[DFT-PBEsol] Sc2GaAl5N8 (Cm), point defect v_N^{×} (next to 3 Al and 1 Sc), periodic cell with 32 atoms (remark: doubtful): total spin moment m_s of the cell = 0.125 μ_B, largest single-site spin moment (m_max) = 0.016 μ_B
[DFT-r2SCAN] MnPbTeO6 (P312), point defect F_i^{×}, periodic cell with 27 atoms (remark: not the ground state): total spin moment m_s of the cell = 8 μ_B, largest single-site spin moment (m_max) = 2.573 μ_B
[DFT-PBEsol] Rh4CoAl5 (P4/mmm), point defect Ni_Co, 1 of 4 replaced (remark: doubtful): total spin moment m_s of the cell = 0.741 μ_B
[r2SCAN+rVV10] wurtz-stannite MgCu2SiS4, point defect Ta_Cu, 1 of 8 replaced: total spin moment m_s of the cell = 2 μ_B, largest single-site spin moment (m_max) = 0.801 μ_B
[r2SCAN+D4] Rb5NaO2Te (P4/mmm), point defect v_Te^{×}, periodic cell with 36 atoms: total spin moment m_s of the cell = 0.000 μ_B, largest single-site spin moment (m_max) = 0.008 μ_B
[DFT (LDA)] orthorhombic KCNS, point defect v_K^{×}, periodic cell with 32 atoms (remark: doubtful): total spin moment m_s of the cell = 0.431 μ_B, largest single-site spin moment (m_max) = 0.052 μ_B
[DFT (LDA)] ZrSnS3Se (Pmn2_1), point defect Zr_i^{×}, periodic cell with 24 atoms (remark: doubtful): total spin moment m_s of the cell = 0.428 μ_B, largest single-site spin moment (m_max) = 0.059 μ_B
[r2SCAN+rVV10] D019 Fe3Sn (P63/mmc), Pt substituting for Sn, 1 in 6 (remark: doubtful): total spin moment m_s of the cell = 47.53 μ_B
[DFT-r2SCAN] Cs2TeI4 (I4/mmm), point defect v_I^{×}, periodic cell with 28 atoms: total spin moment m_s of the cell = 1 μ_B, largest single-site spin moment (m_max) = 0.464 μ_B
[rVV10] In3Ga2N5 (R3m), point defect S_N (site 3 of 5), x_S = 20% (remark: doubtful): total spin moment m_s of the cell = 0.281 μ_B, largest single-site spin moment (m_max) = 0.062 μ_B
[DFT-PBEsol] Cd2Zn5Te7 (R3m), point defect Tl_Cd (site 1 of 2), 1 of 6 replaced (remark: doubtful): total spin moment m_s of the cell = 0.333 μ_B, largest single-site spin moment (m_max) = 0.057 μ_B
[DFT (LDA)] Mg2Cr3GaS8 (R-3m), point defect Mg_Cr^{×}, periodic cell with 28 atoms (remark: not the ground state): total spin moment m_s of the cell = 14 μ_B, largest single-site spin moment (m_max) = 2.805 μ_B
[DFT (LDA)] Cs2TlRhCl6 (Fm-3m), Te substituting for Cl, 1 in 24: total spin moment m_s of the cell = 1 μ_B, largest single-site spin moment (m_max) = 0.329 μ_B
[N12] tetragonal SrHfO3 (I4/mcm), Lu substituting for Hf, 1 in 6: total spin moment m_s of the cell = 1.001 μ_B, largest single-site spin moment (m_max) = 0.185 μ_B
[r2SCAN+D4] JBW zeolite silicon dioxide, point defect v_Si^{×} (site 2 of 2), periodic cell with 36 atoms: total spin moment m_s of the cell = 4 μ_B, largest single-site spin moment (m_max) = 0.757 μ_B
[r2SCAN+D3(BJ)-ATM] La3SbO3 (C2/m), point defect Ge_Sb, x_Ge = 25% (remark: doubtful): total spin moment m_s of the cell = 0.333 μ_B, largest single-site spin moment (m_max) = 0.117 μ_B
[DFT (LDA)] BaO3 (Aea2), P substituting for O (5-fold site), 16.7% P (remark: doubtful): total spin moment m_s of the cell = 0.366 μ_B, largest single-site spin moment (m_max) = 0.036 μ_B
[DFT-PBEsol] Mg3ZnO4 (Imm2), point defect v_Zn^{×}, periodic cell with 32 atoms (remark: doubtful: the moment doesn't fit the electron count, so bands are partly filled on this k-mesh): total spin moment m_s of the cell = 1.852 μ_B, largest single-site spin moment (m_max) = 0.243 μ_B
[DFT (LDA)] Al7P2AsSb4 (R3m), Ge substituting for Sb (site 1 of 4), 1 in 16 (remark: doubtful: the moment doesn't fit the electron count, so bands are partly filled on this k-mesh): total spin moment m_s of the cell = 0.544 μ_B, largest single-site spin moment (m_max) = 0.090 μ_B
[DFT-PBEsol] ScBi2AlO6 (P2_1/c), point defect Pb_Bi, 1 of 8 replaced: total spin moment m_s of the cell = 0.947 μ_B, largest single-site spin moment (m_max) = 0.141 μ_B
[DFT-PBEsol] H2CuFe2As2O10 (P-1), point defect v_O^{×} (next to 1 H), periodic cell with 34 atoms (remark: not the ground state; doubtful): total spin moment m_s of the cell = 18 μ_B, largest single-site spin moment (m_max) = 3.837 μ_B
[SCAN+rVV10] Ga5AlP6 (Pmm2), neutral P vacancy (site 3 of 4), 24-atom cell (remark: doubtful: the moment doesn't fit the electron count, so bands are partly filled on this k-mesh): total spin moment m_s of the cell = 0.889 μ_B, largest single-site spin moment (m_max) = 0.125 μ_B
[AM05] Rb2N3I (P4/mbm), point defect Se_N (5-fold site), 1 of 12 replaced: total spin moment m_s of the cell = 1 μ_B, largest single-site spin moment (m_max) = 0.280 μ_B
[DFT-PBEsol] sodalite-type Mg4P6N12S, point defect Ag_Mg, x_Ag = 25% (remark: doubtful: the moment doesn't fit the electron count, so bands are partly filled on this k-mesh): total spin moment m_s of the cell = 0.820 μ_B, largest single-site spin moment (m_max) = 0.221 μ_B
[DFT-PBEsol] Al5P3As2 (C2), neutral P vacancy (site 2 of 2), 30-atom cell: total spin moment m_s of the cell = 1 μ_B, largest single-site spin moment (m_max) = 0.062 μ_B
[r2SCAN+D3(BJ)-ATM] alpha-Y2NCl3, point defect S_Cl (3-fold site), 1 of 12 replaced: total spin moment m_s of the cell = 1 μ_B, largest single-site spin moment (m_max) = 0.703 μ_B
[DFT (LDA)] AgCuHgSnTe4 (I-4), point defect v_Sn^{×}, periodic cell with 32 atoms (remark: doubtful: the moment doesn't fit the electron count, so bands are partly filled on this k-mesh): total spin moment m_s of the cell = 0.716 μ_B, largest single-site spin moment (m_max) = 0.107 μ_B
[DFT (LDA)] antifluorite magnesium germanide (Fm-3m), point defect Ga_Mg, 1 of 32 replaced (remark: doubtful): total spin moment m_s of the cell = 0.001 μ_B, largest single-site spin moment (m_max) = 0.000 μ_B
[DFT-PBEsol] L12 TiPt3 (Pm-3m), point defect Mn_Pt, 1 of 24 replaced (remark: doubtful): total spin moment m_s of the cell = 1.901 μ_B
[DFT-r2SCAN] Na3Ba3PBi2 (P31m), point defect P_i^{×}, periodic cell with 27 atoms: total spin moment m_s of the cell = 1 μ_B, largest single-site spin moment (m_max) = 0.173 μ_B
[AM05] Mg3Cd2HgS6 (P3m1), Au substituting for Hg, 1 in 4 (remark: doubtful: the moment doesn't fit the electron count, so bands are partly filled on this k-mesh): total spin moment m_s of the cell = 0.555 μ_B, largest single-site spin moment (m_max) = 0.138 μ_B
[DFT-r2SCAN] AgRhF4 (Cmmm), point defect Pd_Rh, x_Pd = 25%: total spin moment m_s of the cell = 1 μ_B, largest single-site spin moment (m_max) = 1.025 μ_B